compound, symmetry, method, result
La4BiSb2, #122, r2SCAN+rVV10, mean Bader charge (La) 1.30 e; mean Bader charge (Bi) -1.66 e; mean Bader charge (Sb) -1.78 e
TbAgSe2, #109, r²SCAN, mean Bader charge (Ag) 0.39 e; mean Bader charge (Tb) 1.91 e; mean Bader charge (Se) -1.15 e
potassium orthonitrate, #62, r²SCAN, mean Bader charge (K) 0.85 e; mean Bader charge (N) 0.83 e; mean Bader charge (O) -0.84 e
CaRuPtGe2, #119, r²SCAN, mean Bader charge (Ca) 1.44 e; mean Bader charge (Ru) -0.40 e; mean Bader charge (Pt) -1.00 e; mean Bader charge (Ge) -0.01 e